Computed values

1. amorphous Ga2O3, O atom (bonded to 3 Ga; 3.23 Å from the defect) at an O vacancy holding one H (charge -1; as H on metal; the missing O was bonded to 3 Ga; nearest metals Ga at 1.4 Å, Ga at 1.7 Å, Ga at 2.1 Å, Ga at 3.1 Å and Ga at 3.5 Å): LAK on r²SCAN geometries (remark: such values missed their lab check; a learned potential made the glass; metals trap two of the electrons) oxygen-17 quadrupolar coupling C_Q 5.41 MHz
2. amorphous indium gallium zinc oxide with an atomic ratio of In:Ga:Zn = 2:3:1, O atom (bonded to 2 Ga and 2 Zn at 1.88 to 2.06 Å), defect-free, quenched sample 5: r2SCAN (remark: such values missed their lab check; a learned potential made the glass) oxygen-17 quadrupolar coupling C_Q 1.35 MHz, η (EFG) 0.73
3. amorphous indium gallium zinc oxide with an atomic ratio of In:Ga:Zn = 1:4:1, O atom (bonded to 1 In, 2 Ga and 1 Zn at 1.92 to 2.44 Å), defect-free, quenched sample 7: HSE06 on r²SCAN geometries (remark: such values missed their lab check; a learned potential made the glass; the sign means little, as η is near 1) oxygen-17 quadrupolar coupling C_Q -2.89 MHz
4. non-crystalline In-Ga oxide of metal composition In:Ga = 1:5, O atom (bonded to 3 Ga at 1.85 to 1.98 Å), defect-free, quenched sample 5: r2SCAN (remark: such values missed their lab check; a learned potential made the glass) oxygen-17 quadrupolar coupling C_Q 5.57 MHz, η (EFG) 0.13
5. amorphous indium gallium zinc oxide with an atomic ratio of In:Ga:Zn = 3:1:1, O atom (bonded to 1 In, 1 Ga and 1 Zn; 3.91 Å from the defect) at interstitial H (charge -1; as a hydroxyl; nearest metals Ga at 2.4 Å, Zn at 2.5 Å, In at 2.6 Å, In at 2.8 Å and In at 2.9 Å): LAK on r²SCAN geometries (remark: such values missed their lab check; a learned potential made the glass; it may ionize in a larger cell; metals trap two of the electrons, and in HSE06 such forms are almost never as stable as charge +1; includes a lasting rearrangement of the glass) oxygen-17 quadrupolar coupling C_Q 4.54 MHz
6. non-crystalline In-Zn oxide of metal composition In:Zn = 1:5, O atom (bonded to 4 Zn at 1.91 to 2.09 Å), defect-free, quenched sample 3: HSE06 on r²SCAN geometries (remark: such values missed their lab check; a learned potential made the glass) oxygen-17 quadrupolar coupling C_Q 2.76 MHz
7. amorphous In-Ga oxide (In:Ga = 2:1), O atom (bonded to 1 In and 3 Ga; to 1 In and 2 Ga without the defect; 3.05 Å from the defect) at interstitial H (charge -1; as a hydroxyl; nearest metals In at 2.4 Å, Ga at 2.4 Å, In at 2.6 Å, In at 2.6 Å and In at 3.1 Å): r2SCAN (remark: such values missed their lab check; a learned potential made the glass; metals trap two of the electrons, and in HSE06 such forms are almost never as stable as charge +1; includes a lasting rearrangement of the glass) oxygen-17 quadrupolar coupling C_Q 4.08 MHz, η (EFG) 0.42
8. non-crystalline Ga-Zn oxide of metal composition Ga:Zn = 5:1, O atom (bonded to 3 Ga and 1 Zn; 3.38 Å from the defect) at an O vacancy (charge +2; the missing O was bonded to 2 Ga and 1 Zn; nearest metals Ga at 1.8 Å, Zn at 2.4 Å, Ga at 2.5 Å, Ga at 3.2 Å and Ga at 3.5 Å): r2SCAN (remark: such values missed their lab check; a learned potential made the glass) oxygen-17 quadrupolar coupling C_Q -3.15 MHz, η (EFG) 0.65